We ran r2SCAN meta-GGA on ordered P-for-As substitution (1 per 8 As sites) in GaAs (F-43m) (cell formula Ga8As7P, SG F-43m, charge 0, shear plane (111), shear direction [11-2], other σij = 0) and found that its strain along the plane normal under 21% shear is 0.2 %, its strain along the plane normal under 24.5% shear is 0.0 %, its strain along the plane normal under 28% shear is -0.1 %, its strain along the plane normal under 31.5% shear is -0.3 %, its strain along the plane normal under 35% shear is -0.7 % and its strain along the plane normal under 38.5% shear is -1.2 %.
When Mn on Ga's site next to Sc on Ga's site in wurtzite GaN (P63mc) (charge +1, spin 3/2, about Cs symmetry, nucleus: Sc with 4 N at 2.04 to 2.12 Å, part of the defect, 3.16 Å from the atom with the most spin) is calculated with r2SCAN on HSE06 geometries (remark: not checked against measurements; the sign means little, as η is near 1), the eQV_zz/h at the ⁴⁵Sc nucleus is 5.94 MHz.
When a cluster of 4 Nb atoms on graphene (without surface reaction) is calculated with rev-vdW-DF2 (remark: the same calculation in r2SCAN+rVV10 missed its lab check), the relative energy of the upright or heaped isomer with respect to the flat-lying isomer is -0.48 eV.
We ran r2SCAN meta-GGA on an O atom (of a hydroxyl; neighbours Ga at 1.93 Å (which has 4 O), Ga at 2.15 Å (6 O); H at 0.966 Å; 0.97 Å from the defect) at interstitial H (charge -1; as a hydroxyl; nearest metals Ga at 2.5 Å, Ga at 2.7 Å, Ga at 3.1 Å, Ga at 3.3 Å and Ga at 3.3 Å) in amorphous Ga-Zn-O with Ga:Zn = 2:1 (remark: such values missed their lab check; a learned potential made the glass; metals trap two of the electrons; includes a lasting rearrangement of the glass; the sign means little, as η is near 1) and found that its ¹⁷O quadrupole coupling C_Q (eQV_zz/h) is -6.78 MHz and its electric-field-gradient (EFG) asymmetry η is 0.90.
When polar orthorhombic (Pca21) ZrO2 with La on 6.25% of the cation sites and compensating vacancies on 1.56% of the O sites ((111) film at -2% biaxial strain, one quasi-random Zr30La2O63 cell, uniform polarization reversal with oxygen crossing the cation planes, through Pbcm) is calculated with r2SCAN+rVV10, the average anion displacement during polarization switching, measured against the cations is 0.681 Å and the average dynamical charge per anion along the switching path is -2.02 e.
When the elementary step Ni(CH2CHCH2)2* → Ni(CH2CHCH2)(CH2CHCH)* + H* over Ni/Si-terminated NiSi(111) with 7.8 Ni adatoms per nm² (lateral cell area: 1.16 nm²) is calculated with RPBE//rev-vdW-DF2 (remark: the barrier may be far too high, as the path may not begin at the reactant's lowest pose; a lower path, on which other bonds change too, may exist), the apparent activation barrier, referenced to the gas-phase reactant is -0.98 eV.
We ran HSE06 hybrid DFT on F on O's site next to Y on Zr's site in ZrSiO4 (I41/amd) (charge +1, spin 1/2, about C1 symmetry, nucleus: Si with 4 O at 1.60 to 1.67 Å, 1.67 Å from the atom with the most spin) (remark: the isotropic part lacks core polarization) and found that its ²⁹Si HFC Axx (principal value of smallest magnitude) is 20.5 MHz, its intermediate-magnitude principal value of the ²⁹Si hyperfine tensor is 22.1 MHz and its ²⁹Si A-tensor eigenvalue of greatest magnitude is 23.3 MHz.
When adsorbed TiBr4 on the aluminum-terminated (110) surface of Al3Ti already bearing 7.1 CH3 per square nanometer (lateral cell area: 1.4 nm²) is calculated with RPBE//rev-vdW-DF2 (remark: the same calculation in rev-vdW-DF2 missed its lab check on clean surfaces; an adsorbed state may be short-lived; the program warned about an electronic state; the layer has a lower arrangement that the search missed; the search may have missed a lower arrangement of the layer; the layer is metastable; it binds differently on the clean surface), the E_ads − E_ads(clean surface), positive if weaker is 1.22 eV.
When an intact Si–O bond near the interface between HfO2 and Si(001) (0.4 Å into the Si from interface 1, the upper (001) face of Si against HfO2, total charge 0, reaction: among the atoms of Si-O + HF, a step that breaks Si-O, Hf-O, O-Hf, O-H, Hf-F, Hf-O, O-Hf, Hf-O and Hf-F and forms Si-F, O-H, O-Hf, O-Hf, Hf-O, Hf-O and O-Hf) is calculated with HSE06 hybrid DFT (remark: one path at one site in one model; may include a change elsewhere in the stack; not checked against measurements), the reaction energy, ΔE is 2.31 eV.
We ran PBEsol on rescaled r2SCAN geometries on the Si-N pair (Si on Ru's site and interstitial N) in Ru (P63/mmc) (96-site supercell, 1.70 Å apart, sharing no host neighbours, N beside 4 Ru) (remark: not checked against measurements; the interaction reaches far, so further shells and periodic images may matter) and found that its binding energy Eb (positive values indicate an attractive interaction) is 0.299 eV.
When the gas-phase dissociation Ti(OMe)4(SMe2) → Ti(OMe)4 + Me2S is calculated with PBE0-D3(BJ)//ωB97X-D3(BJ) (remark: not checked against measurements), the BDE(0 K) is 0.31 eV.
We ran HSE06 ΔSCF on a Si atom (bonded to 1 H at 1.80 Å and 4 C at 1.89 to 1.93 Å; bonded to the added H; 5.3 Å into the 4H-SiC from the interface) at interstitial H (charge -1; 6.8 Å into the 4H-SiC from the interface) in a stack of nitrided SiO2 on 4H-SiC(11-20) (remark: atoms' shifts narrowly missed their lab check; one small model of the interface; the frozen core made Si's shifts 12% too large in test molecules) and found that its ΔEB(Si 2p) relative to the same atom in the defect-free system is -0.56 eV.